Computed values

rock-salt gallium monotelluride [Fm-3m] / HISS+SOC / calculated electronic band gap 0.00 eV [expt.: GaTe (layered, C2/m): band gap = 1.66 eV (300 K)]
GdVO4 (gadolinium orthovanadate) [P4/nbm] / HSE06 / calculated electronic band gap 3.84 eV